Ge2SbS3 (P-1, No. 2), tellurium incorporated on the antimony sublattice, on 1 of 6 sublattice sites
functional: r2SCAN meta-GGA
remark: doubtful: it includes the strain energy of another functional's geometry
substitution energy: 0.59 eV

NaBGeO4 (I-4, No. 82)
functional: vdW-DF-cx
remark: doubtful
hole mass (harmonic mean over directions): 2.605 m_e

PtAuGa2 (P-3m1, No. 164), copper incorporated on the gold sublattice, on 1 of 9 sublattice sites
functional: HSE06 hybrid DFT
density of states within about 0.4 eV of the Fermi level: 0.313 states/eV per atom

IrPtSi (F-43m, No. 216)
functional: DFT-LDA
density of states within about 0.2 eV of the Fermi level: 0.303 states/eV per atom
mean Fermi velocity: 10.26 10⁵ m/s

Ti3VC3 (Cmcm), (001) surface, 6.5 Å film
functional: r2SCAN meta-GGA
density of states within about 0.2 eV of the Fermi level: 0.463 states/eV per atom

Ti3Au3Zn3AlGa2 (P-1, No. 2)
functional: PET-OMAD-S (machine-learned potential)
bulk modulus: 124 GPa

Hf2TiSi2 (P4/mbm, No. 127)
functional: r2SCAN meta-GGA
density of states within about 0.2 eV of the Fermi level: 0.731 states/eV per atom

Pt3Bi4Te2 (P31m, No. 157)
functional: r2SCAN meta-GGA
energy of formation: -0.32 eV/atom

Lu2SnCl2 (P-3m1, No. 164), nanosheet, 1 layer thick
functional: r2SCAN meta-GGA
remark: doubtful: it includes the strain energy of another functional's geometry
energy of formation: -1.58 eV/atom

KLi2SbSe4 (I-42m, No. 121)
functional: HSE06 hybrid DFT
volume: 27.7 Å³/atom

Fe5Sn (P-3m1, No. 164), neutral tin-on-iron antisite (next to 8 Fe and 3 Sn), calculated in a cell of 36 atoms
functional: GAM
remark: doubtful
net spin moment of the cell: 74.54 μB

La5NS4 (R-3m, No. 166), (010) slab, 7.9-Å-thick slab
functional: r2SCAN+D3(BJ)
work function: 2.02 eV

HfNbCSn, (10-10)-oriented film, thickness: approx. 8 Å
functional: HSE06 hybrid DFT
calculated band gap: 0.00 eV

TeAsCl, oxygen incorporated on the chlorine sublattice in a sheet, on 1 of 12 sublattice sites
functional: DFT (PBEsol)
remark: doubtful
net spin moment of the cell: 0.481 μB
largest spin moment on one atom: 0.056 μB

In2GaAl3As6 (P31m, No. 157), neutral indium-on-aluminum antisite, calculated in a cell of 36 atoms
functional: HSE12s
calculated widest gap near the Fermi level: 1.676 eV
calculated gap between filled and empty levels: 1.676 eV

CaYRhPd (F-43m, No. 216)
functional: r2SCAN meta-GGA
lattice constant a: 6.890 Å